Formula; Space group; Method; Formation energy from the elements [eV per atom]
LaPaO4; I41/a, No. 88; HSE06; -3.8
GdAg7HgSn3Te4Se8; P1, No. 1; r2SCAN; -0.4